Calculated properties

ScCo4Al [F-43m], Ga atom occupying a Co lattice site, 1 in every 16 substituted / r²SCAN (remark: doubtful) / net spin moment of the cell: 22.57 μB
α-Cu3V2O8 [P-1], Br substituting for O (site 2 of 4), 1 in 16 / r2SCAN+D3(BJ)-ATM / net spin moment of the cell: 5 μB / largest spin moment on one atom: 0.670 μB
In4Al3P7 [R3m], neutral Al monovacancy (site 2 of 3), 42-atom host supercell / PBEsol (remark: doubtful: the moment doesn't fit the electron count, so bands are partly filled on this k-mesh) / net spin moment of the cell: 0.874 μB / largest spin moment on one atom: 0.053 μB
ordered In0.2Ga0.8N [Cm], Mn atom occupying a Ga lattice site (site 3 of 4), 1 in every 12 substituted / LDA / net spin moment of the cell: 4 μB / largest spin moment on one atom: 3.324 μB
perovskite LaNiO3 [R-3c], Te atom occupying a Ni lattice site, Te doping level: 25% / HSE12 / net spin moment of the cell: 6 μB / largest spin moment on one atom: 1.765 μB
BeZnTe2 [I-42d], B atom occupying a Zn lattice site, 1 in every 8 substituted / HSE06 (remark: doubtful) / net spin moment of the cell: 0.500 μB / largest spin moment on one atom: 0.157 μB
CaZnPH [P63mc], neutral H monovacancy, 32-atom host supercell / r²SCAN / net spin moment of the cell: 1 μB / largest spin moment on one atom: 0.102 μB
KCr5S8 [C2/m], neutral K self-interstitial, 28-atom host supercell / r²SCAN (remark: not the ground state) / net spin moment of the cell: 31 μB / largest spin moment on one atom: 2.994 μB
In5Ga3P3As5 [Pmm2], neutral As monovacancy (site 4 of 4), 32-atom host supercell / DSH (remark: doubtful) / net spin moment of the cell: 0.500 μB / largest spin moment on one atom: 0.058 μB
RbCuC2 [P42/mmc], B atom occupying a C lattice site, 1 in every 16 substituted / vdW-DF2 / net spin moment of the cell: 1 μB / largest spin moment on one atom: 0.436 μB
SiO2 (silica) [Cc], Ag atom occupying a Si lattice site (site 2 of 2), 1 in every 12 substituted / N12 / net spin moment of the cell: 3 μB / largest spin moment on one atom: 0.734 μB
HgGa2S2Se2 [C2], neutral Ga monovacancy (site 2 of 2), 35-atom host supercell / PBEsol / net spin moment of the cell: 1 μB / largest spin moment on one atom: 0.294 μB
3R-molybdenum disulfide, Rh atom occupying a Mo lattice site, Rh doping level: 7.69% / LMBJ / net spin moment of the cell: 3 μB / largest spin moment on one atom: 0.523 μB
LiZnCl3 [Cmc21], Cu atom occupying a Zn lattice site, 1 in every 6 substituted / rVV10 / net spin moment of the cell: 1 μB / largest spin moment on one atom: 0.514 μB
FeIrO4 [I41md], Co atom occupying a Fe lattice site, 1 in every 4 substituted / r2SCAN+rVV10 (remark: doubtful: the cells may be in different spin or electronic states, so their differences needn't come from the stated change) / net spin moment of the cell: 1.604 μB
Cu2CoCrO4 [C2/m], Cl atom occupying an O lattice site (next to 3 Co and 1 Cu), 1 in every 16 substituted / r²SCAN (remark: doubtful: the cell isn't fully relaxed) / net spin moment of the cell: 9 μB / largest spin moment on one atom: 2.734 μB